Calculated properties

fluorinated anatase TiO2(101), with 5.2 terminal F and 5.2 bridging F per nm², surface F atom (bonded to Si of the adsorbate; 1.3 Å above the adsorbate-free surface's top heavy atom) beside reacted SiH2I2 (split into FH2ISi (with F from the slab, with no bond to the surface) and I (on Ti)), coverage 0.86 per nm² by r²SCAN ΔSCF on r²SCAN+rVV10 geometries (remark: its lab check passed, but had no case like this; other products may be lower) → E_B(F 1s) (adsorbate-free surface E_vac = 0, calibrated to one experimental line) 692.19 eV
C-substituted BAs (F-43m, 1.56% C occupancy on the B site, 5.7×10²⁰ cm⁻³), periodic array of neutral dopants, at the undoped r2SCAN lattice, no spin-orbit coupling by HSE06 on r²SCAN geometries (remark: not checked against measurements) → electron Fermi energy (E_F − E_c) from the unperturbed host band structure at the same carrier concentration 0.205 eV, Fermi-level density of states N(E_F) for the same number of electrons in rigid host bands 4.5e+21 per eV per cm³
HfZrO4 (HZO) (space group Pc), magnesium replacing hafnium adjacent to titanium replacing hafnium, polar orthorhombic phase, Hf and Zr in alternate (001) planes, charge -2 by DFT (r2SCAN) → Bader charge of one O atom 4.1 Å from the defect center -1.32 e
Si (silicon) (space group Fd-3m), Au on Si's site at the 90° Shockley partial, Burgers vector 1/6⟨112⟩, line along ⟨110⟩, glide plane (111), core structure: glide set, with the single-period reconstruction, one defect per 15.4 Å of line by DFT (r2SCAN) (remark: this method missed its lab check; may be wrong, to judge by measurements) → E_b to the dislocation (q = 0, E_b > 0 attractive) 1.48 eV
amorphous indium-gallium oxide (3:1 In:Ga), In atom (bonded to 5 O; to 6 O without the defect; 2.82 Å from the defect) at an O vacancy (charge +2; the missing O was bonded to 3 In and 1 Ga; nearest metals Ga at 2.0 Å, In at 2.3 Å, In at 2.7 Å, In at 2.8 Å and In at 3.1 Å) by HSE06 on r²SCAN geometries (remark: such values missed their lab check, which had only other elements; a learned potential made the glass) → C_Q(¹¹⁵In) -352 MHz
HfB2 (hafnium diboride) (space group P6/mmm), magnesium replacing hafnium by PBEsol on r²SCAN geometries (remark: not checked against measurements; may not be converged with the cell's size) → solution energy of Mg relative to bulk Mg and bulk Hf 2.80 eV
GaSb (gallium antimonide) (space group F-43m), in tension along [100], other stresses relaxed by DFT (r2SCAN) → shortest Ga–Sb bond length at peak stress among bonds present in the unstrained crystal 2.84 Å, longest Ga-Sb distance at maximum stress among pairs that are neighbours in the undeformed lattice 2.84 Å
intermediate in the aqueous cleavage of the Si-Cl bond of Si(SiH3)3-Cl (a cluster model of silicon after a halogen's etch) by HF2⁻, 2 further explicit waters, etchant at 1 mol/L, associative path; at this point: adduct by B3LYP-D4/C-PCM → silicon–chlorine separation along the bond to the leaving group 2.716 Å, d(Si–F) of the new bond 1.728 Å, angle θ between the newly formed bond and the bond to the leaving group (LG) 180 °
NbN (space group P-6m2), F trapped at a vacancy of Nb, F next to 2 Nb and 4 N by DFT (r2SCAN) → net Bader charge of fluorine -0.71 e, F Bader volume 8.8 Å³
reaction MoH2(EtCp)2* → MoH2(cyclo[C(CH2CH2)CHCHCHCH])(EtCp)* + H* on Mo(110) precovered with 9.1 CO per nm², 1.75 nm² cell by optB88-vdW//rev-vdW-DF2 (remark: the same calculation in rev-vdW-DF2 missed its lab check on clean surfaces' barriers; an adsorbate's ring lies on the surface, and has nearly left its metal; an adsorbed state may be short-lived; the barrier may be far too high, as the path may not begin at the reactant's lowest pose) → activation energy (E_a) relative to the adsorbed reactant state 2.58 eV
amorphous In-Ga oxide (In:Ga = 1:2), Ga atom (with a share of the trapped electrons; neighbours O at 1.90, 1.94 and 2.16 Å; nearest metal Ga at 2.62 Å; 3.17 Å from the defect) at interstitial H (charge -1; as a hydroxyl; nearest metals Ga at 2.5 Å, In at 2.6 Å, Ga at 2.8 Å, In at 2.9 Å and Ga at 2.9 Å) by LAK ΔSCF on r²SCAN geometries (remark: not checked against measurements; a learned potential made the glass; metals trap two of the electrons, and in HSE06 such forms are almost never as stable as charge +1; includes a lasting rearrangement of the glass; without the cell's charged background, about 0.2 eV higher per unit of positive charge) → Ga 2p core-level shift (CLS) from the mean Ga binding energy in the pristine film -0.39 eV
unsupported (110) slab of rutile TiO2 (space group P42/mnm) containing 6 cation layers, 2×1 cell, bare, doped with 2 Sc for Ti and 1 O vacancy per 38 Å² cell, dopants in the second cation layer by r²SCAN on r²SCAN+rVV10 geometries (remark: not checked against measurements) → solution energy (taking up bixbyite Sc2O3 and giving off rutile TiO2) 0.900 eV per Sc, vacuum-level step change ΔΔE_vac (doped minus undoped, dopant side minus opposite side) -0.49 eV